Task: estimate the result of a mean-field microkinetic model on rev-vdW-DF2 (worse than guessing on published processes) for Ni growth on Ni(111) by thermal ALD, half-cycle A: NiCl₂, half-cycle B: O₂ (doses: 10 Pa for 2 s then 100 Pa for 10 s, with 5 s purges) (remark: this model missed its lab check; the growth of metal is probably false, as such processes give oxides; growth may be false or begin too cold, as the functionals may put it too far downhill; may miss an oxide, with no Hubbard U; saturation is unsure, as dense layers rebuild the surface; by-products leave only because the model's crowding weakens their binding; unlimited, CVD-like growth from an endless supply of gas, with solid NiO favoured).
Answer: net Ni growth per cycle (400 °C) 0.54 atoms/nm²